reaction Rh(acac)3(g) + Al(C2H5)3(g) → RhAl(s) + 3 CH3CHO(g) + 6 C2H4(g) + 3 CO(g), acac: acetylacetonate / ωB97M(2) with measured sublimation enthalpies and rev-vdW-DF2's formation energy of the solid (remark: the same calculation in ωB97M-V missed its lab check) / enthalpy of reaction at 298 K: 4.82 eV
an adlayer of CHC on Ru(0001), 1.02 nm² cell / r2SCAN+rVV10//rev-vdW-DF2 (remark: at best metastable in rev-vdW-DF2) / E_form per adsorbate (mean, 9.8 nm⁻², reference states CH4(g), H2(g)): 3.42 eV
isolated slab with 8 metal-atom layers built from bulk P42/nmc ZrO2 in the (100) orientation, indexed using lattice parameters 3.6, 3.6 and 5.2 Å, applied biaxial strain of -3%, nothing adsorbed / PBEsol on r2SCAN+rVV10 geometries (remark: not checked against measurements; the film left that phase as it relaxed, and what it became depends on the search) / surface excess energy per unit area, averaged over both sides and referenced to the equally strained crystal: 1.240 J m⁻² / energy with respect to strain-free monoclinic bulk (P21/c): 463.4 meV per cation / magnitude of the vacuum-level offset between the two faces: 0.00 eV
amorphous ZrO2 on an amorphous Al2O3 substrate, mean line of the regular O atoms inside the amorphous ZrO2 in a stack / HSE06 ΔSCF (remark: one small model of the interface) / O 1s peak position (binding energy, amorphous ZrO2 VBM at zero, calibrated to one experimental peak): 527.23 eV
a free-standing (010) film of 8 cation layers cut from polar orthorhombic (Pmn21) HfO2, indexed on a 3.4 × 5.1 × 3.8 Å cell, bare / r2SCAN+rVV10 (remark: not checked against measurements; it may have no barrier to the lower form; only metastable) / vertical distance from cation layer 1 to cation layer 2, counted from the surface and averaged over the upper and lower faces: 2.458 Å / vertical distance from cation layer 2 to cation layer 3, counted from the surface and averaged over the upper and lower faces: 2.766 Å / vertical distance from cation layer 3 to cation layer 4, counted from the surface and averaged over the upper and lower faces: 2.441 Å / vertical distance from cation layer 4 to cation layer 5, counted from the surface and averaged over the upper and lower faces: 2.700 Å
a-InGaZnO4 (cooling rate 270 K/ps), In atom (bonded to 6 O; 2.25 Å from the defect) at an O vacancy (charge 0; the missing O was bonded to 1 In, 1 Ga and 2 Zn; nearest metals Ga at 1.5 Å, Zn at 1.8 Å, In at 2.3 Å, Zn at 2.6 Å and Ga at 3.4 Å) / LAK on r2SCAN geometries (remark: such values missed their lab check, which had only other elements; a learned potential made the glass; the structure isn't a minimum in HSE06; includes a lasting rearrangement of the glass) / ¹¹⁵In C_Q: 352 MHz
aqueous reaction H2O + [P(O)2(OH)(OP(O)(OH)2)]⁻ → H3PO4 + [P(O)2(OH)2]⁻, non-ionized species at 1 mol·L⁻¹ in pure water, solvent not modeled explicitly / ωB97M-V/C-PCM//B3LYP-D4 (remark: checked against only a few measurements) / ΔG_rxn at 25 °C: 8.9 kJ mol⁻¹
a 5-atom Sn cluster on monolayer MoS2, lowest form found, unreacted with the surface / rev-vdW-DF2 (remark: the same calculation in r2SCAN+rVV10 missed its lab check) / binding energy per atom relative to isolated adatoms (positive = bound): 1.44 eV / E_(N−1) + E_1 − E_N (adsorbed clusters and isolated adatom): 1.88 eV / fragmentation energy into adsorbed clusters of 3 and 2 atoms: 2.15 eV